{"compound": "β-silicon nitride", "system": "Au_Si, charge -1, atom: N with 2 Si at 1.65 Å and 1 Au at 2.22 Å, 2.2 Å from the defect", "method": "PBEsol ΔSCF on r²SCAN geometries", "remark": "such values missed their lab check; the ground state's spin is unsure", "ΔE_B(N 1s) relative to the same site in the perfect lattice [eV]": -2.21, "N 1s XPS chemical shift vs. the mean of all nitrogen sites in the defect-free crystal [eV]": -2.12}
{"compound": "Mo(110), with half a layer of O in threefold hollows (2×1)", "system": "N atom (in C2H6N; bonded to 2 C, and to 2 Mo of the surface) of the adsorbed product of the step Ti(NMe2)4 → Ti(NMe2)3* + NMe2*, coverage 0.89 per nm²", "method": "PBEsol ΔSCF on r²SCAN+rVV10 geometries", "remark": "not checked against measurements; the product may have lower forms", "XPS chemical shift of N 1s relative to nitrogen bonded to 2 C and Ti in gaseous tetrakis(dimethylamido)titanium, corrected by adding the adsorbate-free substrate's work function [eV]": 0.63}
{"compound": "a-SiO₂ with OH coverage of 4.1 nm⁻²", "system": "N atom (bonded to 2 C and Zr, and to Si of the surface) of intact adsorbed Zr(NMe2)4, surface coverage 0.69 nm⁻²", "method": "PBEsol ΔSCF on r²SCAN+rVV10 geometries", "remark": "not checked against measurements; one small patch, and a learned potential made the glass; the surface is metastable, as it has a lower form; at best metastable, as a reacted form is lower", "N 1s BE shift vs. N bonded to 2 C and Zr in TDMAZ vapor [eV]": 0.84}
{"compound": "Si₃N₄ on polar GaN surfaces", "system": "N atom (bonded to 2 Si at 1.72 to 1.73 Å and 1 Ga at 1.95 Å; 1.3 Å into the amorphous Si3N4 from the interface at the Ga face (0001) of GaN) in a stack", "method": "PBEsol ΔSCF on HSE06 geometries", "remark": "atoms' shifts narrowly missed their lab check; one small model of the interface; includes this model's interface dipole", "N 1s core-electron binding energy shift (ΔCEBE), with the GaN interior average set to zero [eV]": -0.27, "N 1s core-level shift in the initial-state approximation, referenced to the mean line inside the GaN [eV]": -0.84, "N 1s binding-energy shift due to final-state effects (reference: average line inside the GaN) [eV]": 0.57}